Sc2CuGa (space group P4/mmm) by SG4 -> mean density of states in a window of roughly ±0.2 eV centred on E_F 0.868 states/eV per atom, G_VRH 47.13 GPa, isotropic Young's modulus in the Voigt–Reuss–Hill (VRH) scheme 120.7 GPa, C11 172.3 GPa, C12 27.54 GPa, C13 75.04 GPa
Cd6ZnSe3Te4 (space group R3m) by Stillinger-Weber (force field) -> lowest zone-centre optic mode frequency (negative when imaginary) 24.57 cm⁻¹
Ca3AgIn2 (space group P4/mmm) by DFT-LDA -> atomic volume 24.9 Å³/atom
BaLiCu2 (space group R3m) by HSE06 hybrid DFT -> lowest zone-centre optic mode frequency (negative when imaginary) 44.88 cm⁻¹
HgIn4Sb4S (space group R3m), +2% strain along [1-100], no Poisson relaxation by DFT (PBEsol) -> lowest zone-centre optic mode frequency (negative when imaginary) 13.98 cm⁻¹
CdMg3O4 (space group R3m) by r2SCAN meta-GGA -> formation energy -2.38 eV/atom
ordered Ge0.75Si0.25 (space group Pmma), +1.5% (010) biaxial strain by GFN1-xTB (tight binding) -> atomic volume 24.2 Å³/atom
RbLiGeF6 (space group P312), shear strain of +1.2% between the [0001] and [1-100] directions by DD-RSH-CAM -> theoretical direct band gap 14.04 eV